Crystal & Space group & Case & Method & Remark & Result \\
\hline
In-Ga-Zn oxide (amorphous, 10:1:1 metal atomic ratio) & - & O atom (bonded to 3 In and 1 Ga; to 3 In without the defect; 3.56 Å from the defect) at interstitial H (charge -1; as a hydroxyl; nearest metals In at 2.4 Å, In at 2.5 Å, In at 2.6 Å, In at 2.7 Å and In at 2.9 Å) & LAK on r²SCAN geometries & such values missed their lab check; a learned potential made the glass; the structure isn't a minimum in HSE06; it may ionize in a larger cell; metals trap two of the electrons, and in HSE06 such forms are almost never as stable as charge +1; includes a lasting rearrangement of the glass & quadrupole coupling C_Q of ¹⁷O 2.19 MHz \\
second transition state in the aqueous cleavage of the B-O bond of [B(OH)3-OSiH3]⁻ (a cluster model of borosilicate glass) by water (helped by H3PO4) & - & 3 further explicit waters, etchant at 1 mol/L, dissociative path; at this point: B-O forms & B3LYP-D4/C-PCM & - & B-O distance (bond to the leaving group) 3.881 Å; magnitude of the imaginary frequency 233 cm-1; B-O distance (forming bond) 1.993 Å; angle between the forming bond and the bond to the leaving group 43 degrees \\
a 6-layer stack of H-MoTe2 in AbA BcB CaC AbA BcB CaC stacking & - & sites lettered from the bottom, anions in capitals & LDA & not checked against measurements; the LDA lacks long-range dispersion & interlayer binding energy (per interface) 13.66 meV/Å² \\
shorted metal-ferroelectric-metal structure of Pca2_1 HfO$_2$(001) with Re(0001) as top and bottom electrodes & - & film thickness: 8 cation planes, electrodes: hcp Re strained to the film, interfaces: abrupt, single domain, P reference: cubic fluorite & PBEsol with a finer k-mesh on r²SCAN+rVV10 geometries & the same calculation in HSE06 missed its lab check; the electrode is strained by up to 5.3% & electron barrier (interface that the polarization points away from) 1.36 eV; electron barrier (interface that the polarization points toward) 2.33 eV; hole barrier (interface that the polarization points away from) 3.10 eV; hole barrier (interface that the polarization points toward) 2.13 eV \\
M-phase (P21/c) Hf$_{0.5}$Zr$_{0.5}$O$_2$ (-111) film with 8 layers of metal ions and vacuum on both sides & - & alternating Hf and Zr planes, in-plane lattice parameters relaxed, as-cut areas used, clean surfaces & r²SCAN+rVV10 & this method missed its lab check & change from the bulk in the spacing between cation layers 1 and 2 (counted from the face with the higher vacuum level) 0.7 %; change from the bulk in the spacing between cation layers 2 and 3 (counted from the face with the higher vacuum level) 0.5 %; change from the bulk in the spacing between cation layers 3 and 4 (counted from the face with the higher vacuum level) 0.4 %; change from the bulk in the spacing between cation layers 4 and 5 (counted from the face with the higher vacuum level) 0.4 %; change from the bulk in the spacing between cation layers 5 and 6 (counted from the face with the higher vacuum level) 0.5 %; change from the bulk in the spacing between cation layers 6 and 7 (counted from the face with the higher vacuum level) 0.5 % \\
α-Al2O3 & R-3c & Br on O's site, charge +1, no free-carrier scattering, 1e20 defects/cm³, averaged over directions & r²SCAN + T-matrix and Boltzmann transport & this method missed its lab check on dopants that give free carriers; the defect's scattering is probably a little low & reduction of the lattice thermal conductivity at 300 K 27 %; added thermal resistivity at 300 K 9.5 m K/kW \\
polar orthorhombic (Pca21) Hf0.5Zr0.5O2 with Ba on 3.12% of the cation sites and compensating vacancies on 1.56% of the O sites & - & (111) film at -1% biaxial strain, one quasi-random Zr16Hf15BaO63 cell, single domain, axis 1 the long one and 3 along the polarization as counted from fluorite & r²SCAN+rVV10 & not checked against measurements & elastic constant C11 398 GPa; elastic constant C22 370 GPa; elastic constant C33 365 GPa; elastic constant C23 121 GPa; elastic constant C13 121 GPa; elastic constant C12 153 GPa \\
amorphous In-Ga-Zn oxide (In:Ga:Zn = 1:1:4) & - & O atom (bonded to 1 In and 3 Zn; 3.04 Å from the defect) at an O vacancy holding one H (charge -1; as H on metal; the missing O was bonded to 4 Zn; nearest metals Zn at 1.1 Å, Zn at 1.6 Å, Zn at 2.2 Å, Zn at 3.2 Å and Zn at 3.3 Å) & r2SCAN & not checked against measurements; a learned potential made the glass; metals trap two of the electrons, and in HSE06 such forms are almost never as stable as charge +1; includes a lasting rearrangement of the glass; without the cell's charged background, about 0.2 eV higher per unit of positive charge; with the core hole its sign may differ & initial-state O 1s binding-energy shift (relative to its element's mean in the defect-free film) -0.15 eV; initial-state O 1s binding-energy shift (relative to the same atom without the defect) 0.00 eV \\
aqueous oxidation of the Si-H bond of Si(SiH3)(PH2)(OH)-H (a cluster model of silicon with phosphorus) by peracetic acid & - & microsolvated by 3 additional H2O, c(etchant) = 1 mol/L, oxidation in multiple steps & ωB97M-V/C-PCM//B3LYP-D4 & this method missed its lab check; the change with temperature is unreliable & log10 of the Eyring rate per bond in s⁻¹ (80 °C, 1 mol/L of etchant) -7.1 \\
In-Ga-Zn oxide (amorphous, 2:1:2 metal atomic ratio) & - & Zn atom (bonded to 4 O at 1.88 to 2.04 Å), quenched sample no. 2, free of defects & r²SCAN with semicore states & such values missed their lab check; a learned potential made the glass & quadrupole coupling C_Q of ⁶⁷Zn -23.0 MHz \\
two-dimensional MoS$_2$ monolayer & - & one impact of a neutral 25 eV Xe atom, incident along the normal, on a line that passes 1.44 Å from S at the top and 1.89 Å from S at the top, slab at 0 K & r²SCAN molecular dynamics & not checked against measurements; one trajectory, not a mean & kinetic energy of the reflected Xe 7.40 eV; share of its energy that the reflected Xe keeps 29.6 %; exit angle of the reflected Xe (from the normal) 9 degrees; scattering angle of the reflected Xe (from its incident direction) 171 degrees \\
gas-phase dissociation TiCpH3⁺ (rearranged) → TiH3 + Cp⁺ & - & - & ωB97M-V//ωB97X-D3(BJ) & not checked against measurements; unsure, as CCSD(T) disagrees & dissociation energy at 0 K 5.43 eV \\
loss of one H atom from adsorbed CH$_3$CH(CH$_3$)NC(CH$_3$)O to the Cu(111) surface, leaving CH$_3$C(CH$_3$)NC(CH$_3$)O* and H* & - & - & RPBE//rev-vdW-DF2 & - & activation barrier from the adsorbed reactant 1.35 eV \\
OH- and NH-terminated β-Si$_3$N$_4$(0001) (6.0 OH/nm², 6.0 NH/nm²) & - & reaction O-H* + MoCp2H2 → O-MoH(C5H5)2* + H2 (MoCp2H2 = bis(cyclopentadienyl)dihydridomolybdenum), supercell area 1.50 nm², p$_{gas}$ = 10 Pa & transition-state theory on HSE06-D3(BJ)//r²SCAN+rVV10 & r2SCAN+rVV10 missed its lab check on sticking probabilities; the slab has a lower form; with estimated vibrations & Arrhenius activation energy of the reaction from the adsorbed state (250 °C) 1.75 eV; log10 of the rate constant of the reaction from the adsorbed state in s⁻¹ (250 °C) -3.6; log10 of the reverse rate constant in s⁻¹ (250 °C) -0.9; log10 of the reaction probability per collision (250 °C) -13.1 \\
rhombohedral IGZO & #160 & Na incorporated on the Ga sublattice, modeled as ordered, net charge -2 per defect, ignoring phonon scattering by free carriers, mean over all directions & r²SCAN + T-matrix and Boltzmann transport & this method missed its lab check on dopants that give free carriers; the defect's scattering is probably a little low; the real, disordered material conducts heat much less well & threshold defect concentration (lowering the lattice thermal conductivity at 300 K by 10%) 6.2e+19 cm⁻³ \\
orthorhombic zirconium(IV) oxide & #29 & Ag interstitial, chemical potentials referenced to the elemental phases & HSE06 & a lower state may be missing; not checked against measurements & formation energy with Fermi level in mid gap 5.46 eV; most stable charge with Fermi level in mid gap 1 e; formation energy with Fermi level at valence band top (charge +3) 0.48 eV; formation energy with Fermi level at valence band top (charge +2) 1.35 eV; formation energy with Fermi level at valence band top (charge +1) 2.69 eV; formation energy with Fermi level at valence band top (charge -1) 11.41 eV \\
fluorinated m-HfO$_2$(-111) with 18.3 F/nm² & - & reaction Hf(CH3COO)3* + F* → Hf vacancy + HfF(CH3COO)3(g) at a top Hf atom (originally bonded to already come out onto the surface, 6.3 Å from its site, and has 6 F), rebuilt surface, 1.31 nm² simulation cell & r²SCAN+rVV10 & not checked against measurements; includes a rearrangement of the surface; the surface has many rebuilt forms, and lower ones may exist; the surface is metastable, as it has a lower form & desorption energy of the etch product 4.36 eV \\
one Ne atom on free-standing monolayer h-BN with a four-atom hole (one N and its three neighbours) whose 6 rim atoms are replaced by O & - & at the maximum of the minimum-energy path through the sheet & r²SCAN+rVV10 & - & harmonic wavenumber of the guest with the sheet held still (highest mode) 211 cm-1; harmonic wavenumber of the guest with the sheet held still (2nd highest mode) 198 cm-1 \\
wurtzite aluminium nitride & - & Na incorporated on the Al sublattice, charge state -2, free-carrier scattering neglected, defect concentration 1 × 10²⁰ cm⁻³, T = 300 K, RTA & HSE06 (partly with r²SCAN force constants) + T-matrix and Boltzmann transport & the same calculation in r2SCAN missed its lab check on dopants that give free carriers; the defect's scattering is probably a little low & phonon frequency (below which 50% of the heat is carried) 3.3 THz; phonon mean free path (below which 50% of the heat is carried) 560 nm \\
Be-doped monoclinic Hf$_{0.5}$Zr$_{0.5}$O$_2$ (P21/c) with Be on 3.12% of cation sites and charge-compensating vacancies on 1.56% of O sites & - & on a (111) polar-phase template at 0% epitaxial strain, in its own energetically favored orientation, one Zr$_{16}$Hf$_{15}$BeO$_{63}$ quasirandom configuration & r²SCAN+rVV10 & not checked against measurements; the monoclinic phase is strongly distorted & shortest edge of the pseudocubic cell 5.086 Å; middle edge of the pseudocubic cell 5.162 Å; longest edge of the pseudocubic cell 5.369 Å \\
In-Ga-Zn oxide (amorphous, 1:2:1 metal atomic ratio) & - & In atom (bonded to 6 O; 3.43 Å from the defect) at interstitial H (charge -1; as H on metal; nearest metals Zn at 1.7 Å, In at 2.0 Å, In at 2.6 Å, Zn at 3.0 Å and Ga at 3.1 Å) & LAK on r²SCAN geometries & such values missed their lab check, which had only other elements; a learned potential made the glass; usually not the lowest form at this charge & quadrupole coupling C_Q of ¹¹⁵In -264 MHz \\
NH$_3$(a) → NH$_2$(a) + H(a) on the Ir(111) surface with a preadsorbed fluorine density of 13.6 atoms/nm² & - & in-plane cell area 1.03 nm² & RPBE//rev-vdW-DF2 & any barrier to entering the layer is left out & energy of the transition state relative to the gas-phase reactant 0.16 eV \\
gas-phase reaction SiCl(CH3)3 + Si(OH)(NH2)3 → Si(CH3)3(OSi(NH2)3) + HCl & - & second reactant: a molecular model of a silanol on nitride; surface modeled: silicon nitride & ωB97M-V//ωB97X-D3(BJ) & not checked against measurements & reaction enthalpy at 298 K -14.2 kJ/mol; Gibbs energy of reaction at 100 °C and 1 bar -2.9 kJ/mol; Gibbs energy of reaction at 200 °C and 1 bar 1.1 kJ/mol; Gibbs energy of reaction at 300 °C and 1 bar 5.1 kJ/mol; Gibbs energy of reaction at 400 °C and 1 bar 9.2 kJ/mol \\
gas-phase dissociative electron attachment e⁻ + SiCpCl → SiCl⁻ + Cp & - & - & r²SCAN-D4//ωB97X-D3(BJ) & not checked against measurements & thermochemical threshold energy at 0 K 1.70 eV \\
clean W(110) surface & - & reaction Mo(CO)6 → Mo(CO)5* + CO* at a full inhibitor layer of 2,2,6,6-tetramethyl-3,5-heptanedione (enol) (bound by Hthd → C11H19O2* + ½ H2; 1.3 per nm²), supercell area 1.48 nm², p$_{gas}$ = 10 Pa & transition-state theory on r²SCAN+rVV10 & not checked against measurements; from a constrained structure, not a true saddle; its electronic state is in doubt; the rate leaves out the wait in a deeper state, so may be far too fast; the top may be a constrained point on the way into the layer; with estimated vibrations & Arrhenius activation energy of the reaction from the adsorbed state (250 °C) 0.99 eV; log10 of the prefactor of the reaction from the adsorbed state in s⁻¹ (250 °C) 10.4; log10 of the rate constant of the reaction from the adsorbed state in s⁻¹ (250 °C) 0.9 \\
(101) surface of α-cristobalite SiO$_2$ with a single-silanol density of 4.9 nm⁻² & - & Hf atom (in Br3Hf; bonded to 3 Br, and to 2 O of the surface) of the adsorbed product of the step O-H* + HfBr4 → O-HfBr3* + HBr, adsorbed at a surface density of 0.61 × 10¹⁴ per cm² & PBEsol ΔSCF on r²SCAN+rVV10 geometries & its lab check passed, but had no case like this; its calibration, in a metal, may not carry over; the product may have lower forms; less sure for a transition metal in a compound & core-level Hf 4f7/2 binding energy (from the vacuum level of the adsorbate-free surface, calibrated to one measured line) 22.68 eV \\
(111) face of silicon with all top-layer atoms singly terminated by CH$_3$ & - & etch step (*Si)3Si(CH3) + HF(g) → (*Si)3SiF + CH4(g) (HF replacing CH3), simulation cell of 1.15 nm² & r²SCAN+rVV10 & - & zero-point correction to the activation barrier (from the adsorbed state) -0.06 eV; zero-point correction to the transition-state energy (relative to the separated reactants) -0.02 eV; zero-point correction to the adsorption energy before reaction 0.04 eV; zero-point correction to the reaction energy (from the separated reactants to the separated products) 0.03 eV \\
gas-phase fragmentation of precursor ion [Ir(SiH$_3$)]⁻ to product ion [SiH$_3$]⁻ by neutral loss of Ir & - & - & ωB97M-V//ωB97X-D3(BJ) & not checked against measurements & dissociation energy at 0 K 3.35 eV \\
HfBi2 & Pnnm & r2SCAN structure, axes c < a < b & PBEsol & without dispersion, so weakly bound layers or chains may lie too far apart & product ρλ of resistivity and mean free path (constant mean free path, along a) 111 ×10⁻¹⁶ Ω m²; product ρλ of resistivity and mean free path (constant mean free path, along b) 50.4 ×10⁻¹⁶ Ω m²; product ρλ of resistivity and mean free path (constant mean free path, along c) 55.6 ×10⁻¹⁶ Ω m²; product ρλ of resistivity and mean free path (constant mean free path, from the conductivity's mean over directions) 64.1 ×10⁻¹⁶ Ω m² \\
In-Ga-Zn oxide (amorphous, 1:3:6 metal atomic ratio) & - & Zn atom (with a share of the trapped electrons; neighbours O at 1.96, 1.98 and 2.03 Å; nearest metal Ga at 2.52 Å; 1.53 Å from the defect) at an O vacancy (charge 0; the missing O was bonded to 1 Ga and 3 Zn; nearest metals Zn at 1.5 Å, Ga at 1.5 Å, Zn at 2.0 Å, Zn at 2.3 Å and Zn at 3.4 Å) & r2SCAN & such values missed their lab check; a learned potential made the glass & quadrupole coupling C_Q of ⁶⁷Zn 14.4 MHz; field-gradient asymmetry η 0.36 \\
reaction Ir(EtCp)(cod)* + H* → Ir(cod)* + EtCpH* on Al/Ir-terminated IrAl(110) & - & EtCpH: 1-ethylcyclopentadiene, cod: 1,5-cyclooctadiene & harmonic transition-state theory on RPBE//rev-vdW-DF2 & the path may rise further; a lower path, on which other bonds change too, may exist; only an estimate, as no saddle converged & log10 of the forward rate constant in s⁻¹ (200 °C, per site at unit coverages) -8.9; log10 of the forward rate constant in s⁻¹ (300 °C, per site at unit coverages) -5.1; log10 of the forward rate constant in s⁻¹ (400 °C, per site at unit coverages) -2.4; log10 of the backward rate constant in s⁻¹ (300 °C, per site at unit coverages) -14.9 \\
amorphous In-Ga-Zn oxide (In:Ga:Zn = 4:2:3) & - & In atom (bonded to 5 O; 3.77 Å from the defect) at an O vacancy (charge 0; the missing O was bonded to 3 In and 1 Zn; nearest metals In at 1.7 Å, In at 2.1 Å, Zn at 2.4 Å, In at 2.7 Å and Zn at 3.1 Å) & LAK on r²SCAN geometries & such values missed their lab check, which had only other elements; a learned potential made the glass; it may ionize in a larger cell; the sign means little, as η is near 1 & quadrupole coupling C_Q of ¹¹⁵In 164 MHz \\